Calculated properties

DFT (r2SCAN) gives hexagonal Al(IO₃)₃ in P6₃ an ion-clamped dielectric constant of 3.77, an ε_ion of 3.93, a refractive index (RI) of 1.94, a birefringence δ of 0.089, a reflectivity below the band gap of 0.102 and an αel of 21.2 Å³ per formula unit.